First-principles data

| compound | space group | theory | result |
|---|---|---|---|
| C30H22 | P-1 | r2SCAN+rVV10 | single-crystal elastic constant C45 -1.4 GPa; single-crystal elastic constant C46 0.0 GPa; single-crystal elastic constant C56 2.3 GPa |
| MnLuO3 | Pnma | r2SCAN+U | single-crystal elastic constant C11 265 GPa; single-crystal elastic constant C12 167 GPa; single-crystal elastic constant C13 108 GPa; single-crystal elastic constant C22 283 GPa; single-crystal elastic constant C23 128 GPa; single-crystal elastic constant C33 290 GPa |
| RhAuTe4 | P2/m | r2SCAN+rVV10 | single-crystal elastic constant C46 12.0 GPa |
| GdBiO3 | R-3 | DFT-r2SCAN | single-crystal elastic constant C15 -5.8 GPa |
| Ba2Mn2TiSi2O13P | P-1 | r2SCAN+U | single-crystal elastic constant C24 1.8 GPa; single-crystal elastic constant C25 1.8 GPa; single-crystal elastic constant C26 0.9 GPa; single-crystal elastic constant C34 -5.3 GPa; single-crystal elastic constant C35 2.4 GPa; single-crystal elastic constant C36 1.3 GPa |
| Ag5CuCa6 | Cmmm | DFT-r2SCAN | single-crystal elastic constant C44 18.7 GPa; single-crystal elastic constant C55 18.3 GPa; single-crystal elastic constant C66 13.5 GPa |
| alpha-Mo3Eu2O12 | - | DFT-r2SCAN | single-crystal elastic constant C46 -0.4 GPa |
| Ru5Si3 | Pbam | DFT-r2SCAN | single-crystal elastic constant C44 140 GPa; single-crystal elastic constant C55 150 GPa; single-crystal elastic constant C66 118 GPa |
| CsBa(CO3)F | P-6m2 | DFT-r2SCAN | single-crystal elastic constant C11 71.6 GPa; single-crystal elastic constant C12 34.2 GPa; single-crystal elastic constant C13 20.4 GPa; single-crystal elastic constant C33 77.2 GPa; single-crystal elastic constant C44 11.3 GPa |
| ZnPdCaBa | R3m | r2SCAN+rVV10 | single-crystal elastic constant C11 54.5 GPa; single-crystal elastic constant C12 31.7 GPa; single-crystal elastic constant C13 13.2 GPa; single-crystal elastic constant C33 29.0 GPa; single-crystal elastic constant C44 6.3 GPa; single-crystal elastic constant C14 2.8 GPa |
| RbF·H2O | Pnma | DFT-r2SCAN | single-crystal elastic constant C44 7.9 GPa; single-crystal elastic constant C55 14.9 GPa; single-crystal elastic constant C66 6.2 GPa |
| V10Ge7 | P-31m | DFT-r2SCAN | single-crystal elastic constant C11 283 GPa; single-crystal elastic constant C12 63.5 GPa; single-crystal elastic constant C13 39.2 GPa; single-crystal elastic constant C33 275 GPa; single-crystal elastic constant C44 89.5 GPa; single-crystal elastic constant C15 16.5 GPa |
| Ag4Y3La | P4/mmm | DFT-r2SCAN | single-crystal elastic constant C11 104 GPa; single-crystal elastic constant C12 42.8 GPa; single-crystal elastic constant C13 54.5 GPa; single-crystal elastic constant C33 92.5 GPa; single-crystal elastic constant C44 27.8 GPa; single-crystal elastic constant C66 21.8 GPa |
| MnIr3 | Pm-3m | DFT-r2SCAN | single-crystal elastic constant C11 439 GPa; single-crystal elastic constant C12 211 GPa; single-crystal elastic constant C44 207 GPa |
| Ni4Sr2GeP3 | P4mm | DFT-r2SCAN | single-crystal elastic constant C11 187 GPa; single-crystal elastic constant C12 29.9 GPa; single-crystal elastic constant C13 53.6 GPa; single-crystal elastic constant C33 54.9 GPa; single-crystal elastic constant C44 51.3 GPa; single-crystal elastic constant C66 33.5 GPa |
| InCo2Sm6 | Immm | DFT-r2SCAN | single-crystal elastic constant C11 84.4 GPa; single-crystal elastic constant C12 30.0 GPa; single-crystal elastic constant C13 36.9 GPa; single-crystal elastic constant C22 76.3 GPa; single-crystal elastic constant C23 34.0 GPa; single-crystal elastic constant C33 67.1 GPa |
| La2Ni5B4 | C2/m | DFT-r2SCAN | single-crystal elastic constant C46 -12.5 GPa |
| CuSrTeO6 | P312 | DFT-r2SCAN | single-crystal elastic constant C11 204 GPa; single-crystal elastic constant C12 90.1 GPa; single-crystal elastic constant C13 57.9 GPa; single-crystal elastic constant C33 120 GPa; single-crystal elastic constant C44 41.8 GPa; single-crystal elastic constant C15 -17.5 GPa |
| AgCuNa4As2 | C2/m | DFT-r2SCAN | single-crystal elastic constant C11 69.2 GPa; single-crystal elastic constant C12 8.5 GPa; single-crystal elastic constant C13 33.0 GPa; single-crystal elastic constant C22 68.7 GPa; single-crystal elastic constant C23 7.1 GPa; single-crystal elastic constant C33 67.3 GPa |
| Ga3Nb4Ti2C3 | C2/c | DFT-r2SCAN | single-crystal elastic constant C46 0.4 GPa |
| Ni4Pu | C2/m | DFT-r2SCAN | single-crystal elastic constant C44 58.4 GPa; single-crystal elastic constant C55 69.0 GPa; single-crystal elastic constant C66 60.5 GPa; single-crystal elastic constant C15 -4.2 GPa; single-crystal elastic constant C25 7.5 GPa; single-crystal elastic constant C35 -5.0 GPa |
| Y2AgIn2 | C2/m | DFT-r2SCAN | single-crystal elastic constant C46 1.8 GPa |
| HfGe2O6 | C2/c | DFT-r2SCAN | single-crystal elastic constant C46 -6.2 GPa |
| Sr3In2As4 | C2/c | r2SCAN+rVV10 | single-crystal elastic constant C44 20.5 GPa; single-crystal elastic constant C55 27.6 GPa; single-crystal elastic constant C66 27.6 GPa; single-crystal elastic constant C15 -2.8 GPa; single-crystal elastic constant C25 -3.1 GPa; single-crystal elastic constant C35 -6.9 GPa |
| CoZrBC | P4/nmm | DFT-r2SCAN | single-crystal elastic constant C11 411 GPa; single-crystal elastic constant C12 165 GPa; single-crystal elastic constant C13 153 GPa; single-crystal elastic constant C33 421 GPa; single-crystal elastic constant C44 113 GPa; single-crystal elastic constant C66 191 GPa |
| W2AlMnO8 | Pc | r2SCAN+U | single-crystal elastic constant C11 316 GPa; single-crystal elastic constant C12 127 GPa; single-crystal elastic constant C13 137 GPa; single-crystal elastic constant C22 293 GPa; single-crystal elastic constant C23 145 GPa; single-crystal elastic constant C33 259 GPa |
| ZrTa2N | P4/nmm | DFT-r2SCAN | single-crystal elastic constant C11 280 GPa; single-crystal elastic constant C12 185 GPa; single-crystal elastic constant C13 167 GPa; single-crystal elastic constant C33 353 GPa; single-crystal elastic constant C44 87.3 GPa; single-crystal elastic constant C66 117 GPa |
| Y6N5 | C2/m | DFT-r2SCAN | single-crystal elastic constant C11 274 GPa; single-crystal elastic constant C12 69.1 GPa; single-crystal elastic constant C13 67.2 GPa; single-crystal elastic constant C22 279 GPa; single-crystal elastic constant C23 67.4 GPa; single-crystal elastic constant C33 286 GPa |
| Bi5SnSr8 | I-4 | r2SCAN+rVV10 | single-crystal elastic constant C16 -1.8 GPa |
| Mg3Hf2TiN6 | C2/m | DFT-r2SCAN | single-crystal elastic constant C44 126 GPa; single-crystal elastic constant C55 179 GPa; single-crystal elastic constant C66 177 GPa; single-crystal elastic constant C15 -7.4 GPa; single-crystal elastic constant C25 19.1 GPa; single-crystal elastic constant C35 39.4 GPa |
| CrPdS2 | P63/mmc | DFT-r2SCAN | single-crystal elastic constant C11 121 GPa; single-crystal elastic constant C12 31.5 GPa; single-crystal elastic constant C13 48.7 GPa; single-crystal elastic constant C33 412 GPa; single-crystal elastic constant C44 26.9 GPa |
| Pt9CrHf2 | P4/mmm | DFT-r2SCAN | single-crystal elastic constant C11 342 GPa; single-crystal elastic constant C12 194 GPa; single-crystal elastic constant C13 191 GPa; single-crystal elastic constant C33 343 GPa; single-crystal elastic constant C44 125 GPa; single-crystal elastic constant C66 131 GPa |